Calculated properties

## orthorhombic GdSeO₃Cl (Pnma, #62), P_O center (2-fold site), 1 in 12
PBEsol results
theoretical widest gap near the Fermi level: 0.958 eV
theoretical gap between filled and empty levels: 0.299 eV

## anorpiment (diarsenic trisulfide) (P1̄, #2), Si_As center (site 1 of 4), 1 in 16
evGW@r2SCAN results
theoretical widest gap near the Fermi level: 1.943 eV
theoretical gap between filled and empty levels: 1.943 eV
observed: undoped As2S3 (phase not stated): band gap = 2.6 eV